Calculated properties

Within r2SCAN meta-GGA, tetragonal BaCu$_{5}$GaP$_{2}$ (P4/mmm) is found to have a modulus of rigidity (G) of 38.8 GPa, a Young's modulus E of 101 GPa, a ν of 0.30, a crystallographic density D$_{x}$ of 6.67 g/cm3, a bulk modulus of 85.2 GPa and a universal anisotropic index of 1.7.